Computed values

At the DFT (r2SCAN) level, intermetallic MoInZn2 (space group #123) (remark: doubtful) shows a Fermi velocity averaged over the Fermi surface of 5.911 10⁵ m/s.